Calculated properties

B1 sodium bromide, +3% isotropic strain within the (001) plane; PET-OMat-S (machine-learned potential); strain-induced change in total energy 5.677 meV/atom; mean biaxial stress (tension positive) 0.995 GPa
C2 Ge1 Pb1 in P4̄m2, uniaxial [110] strain of +2%; DFT (r2SCAN); strain-induced change in total energy 3.194 meV/atom; σ (uniaxial, tension positive) 3.523 GPa
Cd6 S7 Zn1 in Cm, shear strain of +2.25% between the [100] and [010] directions; Stillinger-Weber (force field); strain-induced change in total energy 1.590 meV/atom; stress in shear 0.946 GPa
In5Bi3 in I4/mcm, +1.5% uniaxial strain along [110]; SevenNet-0 (machine-learned potential); strain-induced change in total energy 0.128 meV/atom; σ (uniaxial, tension positive) 0.113 GPa
Ge3 N8 Si3 in Cc, +2.4% isotropic strain within the (001) plane; DFT (PBE); strain-induced change in total energy 16.18 meV/atom; mean biaxial stress (tension positive) 9.141 GPa
Ca3 Cd1 Cl12 Rb4 in Im3̄m, uniaxial [001] strain of +1.5%; DFT-LDA; strain-induced change in total energy 1.161 meV/atom; σ (uniaxial, tension positive) 0.981 GPa
As2 O1 Sr4 in I4/mmm, uniaxial [110] strain of -1.5%; DFT (PBEsol); strain-induced change in total energy 1.632 meV/atom; σ (uniaxial, tension positive) -1.281 GPa
BeGeP2 in I-42d, +1.5% uniaxial strain along [001]; SCAN; strain-induced change in total energy 1.651 meV/atom; σ (uniaxial, tension positive) 2.091 GPa
Li₆CoCl₈ Suzuki phase, -3.6% isotropic strain within the (001) plane; PET-OMat-S (machine-learned potential); strain-induced change in total energy 8.643 meV/atom; mean biaxial stress (tension positive) -2.359 GPa
layered α-lithium aluminate, uniaxial [0001] strain of +0.5%; DFT (PBEsol); strain-induced change in total energy 0.089 meV/atom; σ (uniaxial, tension positive) 1.264 GPa
Ag1 Ce2 Co1 In1 in Pmc2₁, -1% isotropic strain within the (100) plane; MACE-MPA-0 (machine-learned potential); strain-induced change in total energy 1.100 meV/atom; mean biaxial stress (tension positive) -0.767 GPa
I2 K2 Na2 O1 in I4/mmm, shear strain of +5.4% between the [100] and [001] directions; SevenNet-l3i5 (machine-learned potential); strain-induced change in total energy 1.698 meV/atom; stress in shear 0.326 GPa
iridium triantimonide in Im3̄, uniaxial [111] strain of -2.4%; revTPSS; strain-induced change in total energy 6.310 meV/atom; σ (uniaxial, tension positive) -3.318 GPa
rubidium auride in Pm3̄m, +0.75% isotropic strain within the (001) plane; RPBE; strain-induced change in total energy 0.249 meV/atom; mean biaxial stress (tension positive) 0.151 GPa
Ca1 H4 O4 Zn1, free-standing 2D crystal, biaxial strain ε_∥ = -1%; DFT (PBE); strain-induced change in total energy 1.228 meV/atom; mean in-plane stress (σ_xx + σ_yy)/2 (negative in compression) -0.711 N/m
Sc2In2AlN5 in R3m, +2.4% biaxial strain in the (0001) plane; DFT (PBEsol); strain-induced change in total energy 17.64 meV/atom; mean biaxial stress (tension positive) 10.23 GPa